DFT results

- hexagonal CdCsP in P-6m2: PET-OMAD-S (machine-learned potential) (remark: without LO-TO splitting) highest phonon wavenumber at q = 0 (without LO–TO splitting) 267 cm-1
- cubic IrRh₃ in Pm-3m: DFT-HSE06 (remark: without LO-TO splitting) highest phonon wavenumber at q = 0 (without LO–TO splitting) 237 cm-1
- orthorhombic PtYLaGe in Amm2: DFT-HSE06 (remark: without LO-TO splitting) highest phonon wavenumber at q = 0 (without LO–TO splitting) 177 cm-1
- monoclinic CuTa₂ in P2₁/m: DFT-PBEsol (remark: without LO-TO splitting) highest phonon wavenumber at q = 0 (without LO–TO splitting) 216 cm-1
- rhombohedral Mg₅Cd₂S₇ in R3m: MACE-MPA-0+D3(BJ) (machine-learned potential) (remark: without LO-TO splitting) highest phonon wavenumber at q = 0 (without LO–TO splitting) 394 cm-1
- CrCu5 in Cmmm: DFT-r2SCAN (remark: not the ground state; without LO-TO splitting) highest phonon wavenumber at q = 0 (without LO–TO splitting) 265 cm-1
- Ruddlesden-Popper SnBa₂O₄, [001], [100] shear strain component = +1.5%: PBEsol0 (remark: without LO-TO splitting) highest phonon wavenumber at q = 0 (without LO–TO splitting) 639 cm-1
- orthorhombic NiPtRu₄ in Cmmm, lattice fixed to that of Fe₄PtNi: DFT-PBEsol (remark: without LO-TO splitting) highest phonon wavenumber at q = 0 (without LO–TO splitting) 314 cm-1
- tetragonal Ni₂PdCo in P4/mmm: DFT-r2SCAN (remark: without LO-TO splitting) highest phonon wavenumber at q = 0 (without LO–TO splitting) 264 cm-1
- rhombohedral PbTlTeBr in R3m, lattice fixed to that of TlPbTeCl: DFT-PBEsol (remark: without LO-TO splitting) highest phonon wavenumber at q = 0 (without LO–TO splitting) 120 cm-1
- tetragonal WRb₂OCl₅ in I4mm, +0.75% strain applied along the [001] axis: DFT-PBEsol (remark: without LO-TO splitting) highest phonon wavenumber at q = 0 (without LO–TO splitting) 949 cm-1
- rhombohedral SbAlSe₃ in R3m: HSE06+D3 (remark: without LO-TO splitting) highest phonon wavenumber at q = 0 (without LO–TO splitting) 337 cm-1
- tetragonal BiZnCa in I4/mmm: DFT-HSE06 (remark: without LO-TO splitting) highest phonon wavenumber at q = 0 (without LO–TO splitting) 192 cm-1
- Sc2Ni2Sn in Immm: DFT-PBEsol (remark: without LO-TO splitting) highest phonon wavenumber at q = 0 (without LO–TO splitting) 260 cm-1
- orthorhombic CuTi₅ in Cmmm: DFT-PBEsol (remark: without LO-TO splitting) highest phonon wavenumber at q = 0 (without LO–TO splitting) 267 cm-1
- trigonal VInCaF₆ in P312, -1.5% strain applied along the [0001] axis: DFT-HSE06 (remark: without LO-TO splitting) highest phonon wavenumber at q = 0 (without LO–TO splitting) 505 cm-1
- Bi2O2Te in I4/mmm: SG4 (remark: without LO-TO splitting) highest phonon wavenumber at q = 0 (without LO–TO splitting) 398 cm-1
- orthorhombic Ga₂STe₂ in Imm2, at a pressure of 6 GPa: DFT-r2SCAN (remark: without LO-TO splitting) highest phonon wavenumber at q = 0 (without LO–TO splitting) 395 cm-1
- CaMg2Pd3 in P4/mmm, on the lattice of CaMg2Ag3: MACE-MPA-0 (machine-learned potential) (remark: without LO-TO splitting) highest phonon wavenumber at q = 0 (without LO–TO splitting) 209 cm-1
- tetragonal Pd₂CuV in I-4m2: DFT-PBEsol (remark: without LO-TO splitting) highest phonon wavenumber at q = 0 (without LO–TO splitting) 236 cm-1
- fluorite-type PtSn2 in Fm-3m, +2.4% biaxial strain in the (110) plane, other dimensions held: DFT-HSE06 (remark: without LO-TO splitting) highest phonon wavenumber at q = 0 (without LO–TO splitting) 135 cm-1
- orthorhombic ZnMg₃O₄ in Cmmm, under biaxial strain of -1% in the (001) plane: DFT-PBEsol (remark: without LO-TO splitting) highest phonon wavenumber at q = 0 (without LO–TO splitting) 568 cm-1
- cubic PtRhAs in F-43m: AM05 (remark: without LO-TO splitting) highest phonon wavenumber at q = 0 (without LO–TO splitting) 220 cm-1
- hexagonal GaRe₂C in P6₃/mmc: DFT-PBEsol (remark: without LO-TO splitting) highest phonon wavenumber at q = 0 (without LO–TO splitting) 681 cm-1